DFT results

| formula | symmetry | theory | remark | highest Γ-point phonon frequency [cm^-1] |
|---|---|---|---|---|
| Co<sub>2</sub>NiCu | R3m | SevenNet-0 (machine-learned potential) | without LO-TO splitting | 238 |
| Sr<sub>4</sub>SbTe<sub>2</sub>Cl | I4/mmm | DFT-PBEsol | without LO-TO splitting | 140 |
| Sc<sub>2</sub>RuCo | P4/mmm | DFT-PBEsol | without LO-TO splitting | 324 |
| Pd<sub>2</sub>Zn<sub>3</sub>Al<sub>2</sub> | C2/m | vdW-DF-cx | without LO-TO splitting | 364 |
| MgPtPd<sub>4</sub> | Cmmm | EAM (force field) | without LO-TO splitting | 358 |
| HgGaTeI | P3m1 | PET-OMat-S+D3(BJ) (machine-learned potential) | without LO-TO splitting | 246 |
| Ti<sub>2</sub>MoC<sub>3</sub> | Pnma | DFT-PBEsol | without LO-TO splitting | 694 |
| Pb<sub>3</sub>SnS<sub>3</sub>Se | R3m | PET-OMAD-S (machine-learned potential) | without LO-TO splitting | 217 |